DFT results

Calculations on Y3Ir2Au (space group P4/mmm) with DFT-r2SCAN yield a DOS at the Fermi level of 0.42 per eV per atom.
Calculations on C6H12FeN8O8 (space group P-1) with r2SCAN+rVV10 yield an elastic constant C11 of 30.3 GPa, an elastic constant C12 of 17.3 GPa, an elastic constant C13 of 18.7 GPa, an elastic constant C22 of 109 GPa, an elastic constant C23 of 14.2 GPa and an elastic constant C33 of 55.1 GPa.